DFT results

We ran RPBE on W substituting for Si at the coincidence interface of Si-terminated CoSi2(111) with Ru(0001) (one solute atom per 0.86 nm², matched at 7:13 surface cells, rotated by 5.2°, Ru strained by 2% and 2%) (remark: not checked against measurements; an idealized interface, with no sites tried inside the Ru) and found that its minimum segregation energy over all sites, relative to a substitutional site in bulk CoSi2 (negative if bound) is -0.01 eV.
When the protonolysis reaction SiH3N(CH3)2(g) + HBr(g) → SiH2BrN(CH3)2(g) + H2(g) is calculated with ωB97X-D3(BJ), the Si–H interatomic distance for the bond that reacts in the first reactant is 1.49 Å, the Mayer's bond order for the reacting silicon-hydrogen bond in the first-listed reactant is 0.95, the Hirshfeld atomic charge on silicon in reactant 1 is 0.34 e, the length of the reacting H–Br bond in the second reactant is 1.42 Å and the second-reactant Mayer bond order for the H–Br bond that undergoes reaction is 0.99.
When a primary Al recoil in aluminium antimonide (F-43m, #216) (bonded to 4 Sb, 144-atom cell at 0 K, kicked along [-1 1 0.2], 43° from pointing at a bonded neighbour, on a line that passes 0.6 Å from the Al atom 4.3 Å ahead, one trajectory after a recoil of 9.95 eV) is calculated with r2SCAN molecular dynamics, the ΔE_pot at 3.98 fs (relative to the pristine crystal) is 0.42 eV, the ΔE_pot at 5.35 fs (relative to the pristine crystal) is 0.73 eV, the ΔE_pot at 8.15 fs (relative to the pristine crystal) is 1.58 eV, the ΔE_pot at 11.1 fs (relative to the pristine crystal) is 2.57 eV, the ΔE_pot at 15.92 fs (relative to the pristine crystal) is 3.53 eV and the ΔE_pot at 24.42 fs (relative to the pristine crystal) is 2.98 eV.
We ran r2SCAN molecular dynamics on the recoil ejection of AlF from the surface of fluorinated α-Al2O3(0001), with 15.3 bridging F per nm², then modified (O replaced by 2 F: 2.9 per nm²) (kick along the outward normal to the group AlF as a whole, which has 5 Al-F bonds to the surface and whose Al lies 1.35 Å below the highest atom, 1.37 nm² cell at 0 K, one trajectory after a recoil of 6.767 eV, the departing fragment being the kicked atoms with any ligands that hung on them, less any that have broken away) (remark: may be off, as the trajectory didn't conserve energy well) and found that its retarding force on the leaving fragment at 164.28 fs is 2.13 eV/Å and its retarding force on the leaving fragment at 221.28 fs is 0.23 eV/Å.